Simulation summary

compound	space group	method	result
orthorhombic Sr3NiGa10	Pmmm, orthorhombic	r2SCAN	mean Bader basin volume (Sr) 19.4 Å³; mean Bader basin volume (Ni) 15.3 Å³; mean Bader basin volume (Ga) 22.2 Å³
tetragonal MoPt9Zn2	P4/mmm, tetragonal	r2SCAN	mean Bader basin volume (Mo) 12.0 Å³; mean Bader basin volume (Pt) 16.4 Å³; mean Bader basin volume (Zn) 9.9 Å³
cubic YScPdCu	F-43m, cubic	r2SCAN	mean Bader basin volume (Y) 15.2 Å³; mean Bader basin volume (Sc) 12.1 Å³; mean Bader basin volume (Pd) 27.8 Å³; mean Bader basin volume (Cu) 22.3 Å³
tetragonal Na6PbO5	I4mm, tetragonal	r2SCAN	mean Bader basin volume (Na) 8.8 Å³; mean Bader basin volume (Pb) 16.5 Å³; mean Bader basin volume (O) 19.0 Å³
monoclinic NaLiRuF6	C2/c, monoclinic	r2SCAN	mean Bader basin volume (Na) 8.3 Å³; mean Bader basin volume (Li) 2.9 Å³; mean Bader basin volume (Ru) 10.6 Å³; mean Bader basin volume (F) 15.2 Å³
ErPtBi	F-43m	r2SCAN	mean Bader basin volume (Er) 16.5 Å³; mean Bader basin volume (Pt) 27.3 Å³; mean Bader basin volume (Bi) 29.8 Å³
rhombohedral RbNa2Au3As2	R-3m, rhombohedral	r2SCAN+rVV10	mean Bader basin volume (Rb) 26.6 Å³; mean Bader basin volume (Na) 10.4 Å³; mean Bader basin volume (Au) 26.5 Å³; mean Bader basin volume (As) 32.7 Å³
cubic Li2PtSb	F-43m, cubic	r2SCAN	mean Bader basin volume (Li) 3.4 Å³; mean Bader basin volume (Pt) 29.1 Å³; mean Bader basin volume (Sb) 26.8 Å³
triclinic BaAl2GeS6	P1, triclinic	r2SCAN	mean Bader basin volume (Ba) 28.7 Å³; mean Bader basin volume (Al) 5.1 Å³; mean Bader basin volume (Ge) 12.6 Å³; mean Bader basin volume (S) 30.6 Å³
tetragonal Ba3PbBr8	I4/mmm, tetragonal	r2SCAN+rVV10	mean Bader basin volume (Ba) 27.4 Å³; mean Bader basin volume (Pb) 25.6 Å³; mean Bader basin volume (Br) 38.7 Å³
monoclinic Rb3NaTiO4	P2_1/c, monoclinic	r2SCAN	mean Bader basin volume (Rb) 25.9 Å³; mean Bader basin volume (Na) 9.1 Å³; mean Bader basin volume (Ti) 8.4 Å³; mean Bader basin volume (O) 19.2 Å³
hexagonal ScMo13P9	P-6m2, hexagonal	r2SCAN	mean Bader basin volume (Sc) 10.7 Å³; mean Bader basin volume (Mo) 14.1 Å³; mean Bader basin volume (P) 15.4 Å³
Ca2Rh3PdGa4	P-4m2	r2SCAN	mean Bader basin volume (Ca) 13.6 Å³; mean Bader basin volume (Rh) 23.3 Å³; mean Bader basin volume (Pd) 20.8 Å³; mean Bader basin volume (Ga) 15.8 Å³
monoclinic LiIn2PaSe4	P2/m, monoclinic	r2SCAN+rVV10	mean Bader basin volume (Li) 4.1 Å³; mean Bader basin volume (In) 27.6 Å³; mean Bader basin volume (Pa) 20.2 Å³; mean Bader basin volume (Se) 33.5 Å³
rhombohedral RhAuBi6	R-3, rhombohedral	r2SCAN+rVV10	mean Bader basin volume (Rh) 20.6 Å³; mean Bader basin volume (Au) 26.1 Å³; mean Bader basin volume (Bi) 29.5 Å³
rhombohedral U3Pt4	R-3, rhombohedral	r2SCAN	mean Bader basin volume (U) 19.4 Å³; mean Bader basin volume (Pt) 22.6 Å³
Pt6BBi2	C2/m	r2SCAN	mean Bader basin volume (Pt) 18.3 Å³; mean Bader basin volume (B) 6.3 Å³; mean Bader basin volume (Bi) 18.6 Å³
tetragonal Ti4CrSb2	I4/mcm, tetragonal	r2SCAN	mean Bader basin volume (Ti) 12.1 Å³; mean Bader basin volume (Cr) 18.6 Å³; mean Bader basin volume (Sb) 33.5 Å³
triclinic Ag2Nb4O7(SeO3)4	P-1, triclinic	r2SCAN	mean Bader basin volume (Ag) 19.0 Å³; mean Bader basin volume (Nb) 9.2 Å³; mean Bader basin volume (Se) 15.8 Å³; mean Bader basin volume (O) 14.5 Å³
triclinic C45H27EuO6	P1, triclinic	r2SCAN+rVV10	mean Bader basin volume (Eu) 15.2 Å³; mean Bader basin volume (H) 7.2 Å³; mean Bader basin volume (C) 10.2 Å³; mean Bader basin volume (O) 15.0 Å³
tetragonal Pd9Pt2Au	P4/mmm, tetragonal	r2SCAN	mean Bader basin volume (Pd) 14.6 Å³; mean Bader basin volume (Pt) 16.9 Å³; mean Bader basin volume (Au) 17.1 Å³
orthorhombic V3Co2Rh3	Pmmm, orthorhombic	r2SCAN	mean Bader basin volume (V) 9.8 Å³; mean Bader basin volume (Co) 12.2 Å³; mean Bader basin volume (Rh) 16.0 Å³
monoclinic NiP5O14	P2_1/c, monoclinic	r2SCAN+U	mean Bader basin volume (Ni) 8.6 Å³; mean Bader basin volume (P) 2.9 Å³; mean Bader basin volume (O) 16.2 Å³
orthorhombic CaAg2TeS4	Imma, orthorhombic	r2SCAN	mean Bader basin volume (Ag) 19.0 Å³; mean Bader basin volume (Ca) 12.8 Å³; mean Bader basin volume (Te) 20.5 Å³; mean Bader basin volume (S) 24.8 Å³